First-principles data

[PET-MAD-S 1.6 (machine-learned potential)] NaGaF4 (space group I-4m2) (remark: without LO-TO splitting): highest-frequency Γ mode without LO–TO splitting = 624 cm^-1
[vdW-DF-cx] t-HfO2: lowest optical phonon frequency at Γ (imaginary shown as negative) = 86.67 cm^-1
[GFN1-xTB (tight binding)] wurtzite SiGe: atomic volume = 23.2 Å³ per atom
[SevenNet-l3i5 (machine-learned potential)] MoZrBa2O6 (space group Fm-3m, cubic), uniaxial strain ε = -2.4% along [111]: atomic volume = 14.7 Å³ per atom
[PBEsol] BaCaTi2O6 (space group Imm2), +1% biaxial strain in the (100) plane (remark: doubtful): hole effective mass (harmonic mean over directions) = 1.368 m₀
[PET-OMat-S (machine-learned potential)] LiInTe2 (space group P-4m2): atomic volume = 33.9 Å³ per atom
[MACE-MPA-0 (machine-learned potential)] VRhBa3O7 (space group I4mm, tetragonal): lowest optical phonon frequency at Γ (imaginary shown as negative) = -249.6 cm^-1
[PBEsol] Al2Ga2GeO8 (space group C2/m, monoclinic): lowest optical phonon frequency at Γ (imaginary shown as negative) = 151.7 cm^-1, mean clamped-ion dielectric constant = 3.587, isotropically averaged refractive index n(λ → ∞) = 1.894
[PBEsol] Re2S3Se (space group P3m1), at 1.5 GPa: DOS within ~0.2 eV of EF = 0.883 states/eV per atom
[PBE] In2GeSiO7 (space group Pm): electron effective mass = 0.27 m₀
[PBEsol] AlGaZn3O6 (space group R3m, rhombohedral), uniaxial strain ε = +1.5% along [0001]: a-axis length = 3.144 angstrom, lattice parameter c = 42.19 angstrom, D_calc = 5.364 g cm⁻³, nearest-neighbor distance averaged over all atoms = 1.944 angstrom, shortest O nearest-neighbour distance = 1.815 angstrom, longest O bond length in the first coordination shell = 2.044 angstrom
[PBE+U] BiMnTl4F9 (space group Pmc21, orthorhombic): a-axis length = 7.371 angstrom, length of lattice vector b = 11.17 angstrom, lattice parameter c = 7.047 angstrom
[r²SCAN] Hf2P (space group P-62m, hexagonal): atomic volume = 17.7 Å³ per atom
[PBEsol] Bi4Nb3Ta (space group Pmm2, orthorhombic): D_calc = 11.98 g cm⁻³, nearest-neighbor distance averaged over all atoms = 2.855 angstrom, a-axis length = 3.801 angstrom, length of lattice vector b = 3.819 angstrom, lattice parameter c = 12.37 angstrom, mean bond length between the Bi site and its 6 nearest neighbours = 2.860 angstrom
[r²SCAN] HfNb3WC5 (space group R3m): DOS within ~0.2 eV of EF = 0.290 states/eV per atom
[PBE+D3(BJ)] Sn2SSe3 (space group P3m1, trigonal): hole effective mass (harmonic mean over directions) = 0.696 m₀
[PBE] Ta3VO10 (space group Amm2): atomic volume = 16.4 Å³ per atom
[r²SCAN] Fe2PdMn (space group P3m1), +2% biaxial strain in the (0001) plane, other dimensions held (remark: not the ground state): magnetic moment = 2.38 μB per atom
[r2SCAN+SOC] Ba2TaSnO6 (space group P4/mmm), +1.5% biaxial strain in the (001) plane: DOS within ~0.4 eV of EF = 0.158 states/eV per atom
[PBEsol] Al2CoCu (space group I4/mmm, tetragonal): DOS within ~0.2 eV of EF = 0.481 states/eV per atom
[LAK] FeNiSbI (space group P3m1): magnetic moment = 0.54 μB per atom
[PBE] ZrCdCSe (space group P3m1, trigonal), uniaxial strain ε = -1% along [0001]: a-axis length = 4.030 angstrom, lattice parameter c = 6.525 angstrom, D_calc = 5.331 g cm⁻³, nearest-neighbor distance averaged over all atoms = 2.229 angstrom, shortest Cd nearest-neighbour distance = 2.349 angstrom, longest Cd bond length in the first coordination shell = 2.349 angstrom
[PBE] Y2SSe2 (space group P-6m2): hole effective mass (harmonic mean over directions) = 0.296 m₀
[PBEsol] Ga4PAs3 (space group Pc), +3% biaxial strain in the (010) plane (remark: doubtful: the gap is so narrow that the bands may be inverted): electron effective mass = 0.03 m₀ [experiment: GaP0.25As0.75 (alloy, F-43m): electron mass 0.15 m_e (5.7e+18 carriers per cm³, 300 K, n-type, reflectivity and Faraday rotation)]